Simulation summary

spin-polarized r2SCAN+rVV10 on geometries relaxed without spin predicts that a shorted capacitor of polar (Pca21) Hf0.5Zr0.5O2 (001) on Ti-ended TiN(111) and under Nb-ended NbN(111) (8 cation planes thick, ordered alloy, rock-salt TiN and rock-salt NbN strained to fit the film, abrupt single-domain model, polarization counted from cubic fluorite, polarized away from the top interface) (remark: the same calculation in HSE06 missed its lab check; an electrode reconstructed; the film became distorted at an interface) has an electron Schottky barrier height with polarization pointing away from the interface of 0.99 eV, an n-type Schottky barrier with polarisation pointing towards the interface of 0.39 eV, an EF − EV at the interface that the polarisation points away from of 3.59 eV and a hole barrier height for polarization directed toward the interface of 4.19 eV.
LDA on r2SCAN+rVV10 geometries gives the short-circuited TiN(111)/wz-Al0.67Sc0.33N(0001)/TiN(111) heterostructure with each electrode terminated by its Ti plane (8 cation planes thick, ordered alloy with zigzag chains of the rarer cation, rock-salt TiN strained to fit the film, abrupt single-domain model, with Ta in place of the metal of the electrode's first plane at its top interface, polarized away from the top interface) (remark: the same calculation in HSE06 missed its lab check; the electrode is strained by up to 5.6%; an electrode reconstructed) an electron Schottky barrier height with polarization pointing away from the interface of 0.49 eV, an n-type Schottky barrier with polarisation pointing towards the interface of 1.39 eV, an EF − EV at the interface that the polarisation points away from of 2.37 eV and a hole barrier height for polarization directed toward the interface of 1.46 eV.
TASK on r2SCAN+rVV10 geometries predicts that a shorted capacitor of wurtzite Al0.67Sc0.33N (0001) on Al(111) and under Ru(0001) (8 cation planes thick, ordered alloy with zigzag chains of the rarer cation, fcc Al and hcp Ru strained to fit the film, abrupt single-domain model, polarized toward the top interface) (remark: the same calculation in HSE06 missed its lab check; an electrode reconstructed) has an electron Schottky barrier height with polarization pointing away from the interface of 1.43 eV, an n-type Schottky barrier with polarisation pointing towards the interface of 2.24 eV, an EF − EV at the interface that the polarisation points away from of 2.65 eV and a hole barrier height for polarization directed toward the interface of 1.85 eV.
PBEsol with a finer k-mesh on r2SCAN+rVV10 geometries gives a short-circuited Rh(111)/Hf0.5Zr0.5O2(111)/Rh(111) capacitor with the film in the ferroelectric Pca2_1 phase (6 cation planes thick, ordered alloy, fcc Rh strained to fit the film, abrupt single-domain model, polarization counted from cubic fluorite, with 1/2 O removed for each outermost cation at its top interface, polarized away from the top interface) (remark: the same calculation in HSE06 missed its lab check) an electron Schottky barrier height with polarization pointing away from the interface of 1.53 eV, an n-type Schottky barrier with polarisation pointing towards the interface of 1.84 eV, an EF − EV at the interface that the polarisation points away from of 2.47 eV and a hole barrier height for polarization directed toward the interface of 2.17 eV.